Computed values

RbTiTe2(10-11) surface (R-3m) / r2SCAN+rVV10 / surface formation energy: 0.3 J/m2
HfSn(210) surface (P213) / DFT (PBEsol) / surface formation energy: 1.4 J/m2
Sc3Co4Pd2In3(116) surface (I4/mmm) / r2SCAN meta-GGA / surface formation energy: 1.6 J/m2
pure-silica chabazite (SiO2) (R-3m), (10-14) face / r2SCAN+rVV10 (remark: may be polar) / surface formation energy: 1.1 J/m2; vs experiment: SiO2 (amorphous): mean surface energy = 0.259 J/m² (296 K, surface in air, HF solution calorimetry)
tetragonal Mn2B(101) surface / r2SCAN meta-GGA / surface formation energy: 2.4 J/m2
CuBS2(110) surface (I-42d) / r2SCAN meta-GGA / surface formation energy: 0.4 J/m2
K2NiF4-type Ca2GeO4(110) surface (I4/mmm) / r2SCAN meta-GGA (remark: may be polar) / surface formation energy: 2.4 J/m2
TiRe(110) surface (Pm-3m) / r2SCAN meta-GGA / surface formation energy: 2.9 J/m2
Li5MgSbTe2(101) surface (Imm2) / r2SCAN+rVV10 / surface formation energy: 0.4 J/m2
chalcopyrite BeSiAs2 (I-42d), (110) surface / r2SCAN+rVV10 / surface formation energy: 1.1 J/m2
La2Fe3CoGe4(131) surface (C222), NM calculation / DFT (PBEsol) / surface formation energy: 1.5 J/m2
ScMn2GaGe(116) surface (I4mm) / r2SCAN meta-GGA / surface formation energy: 1.3 J/m2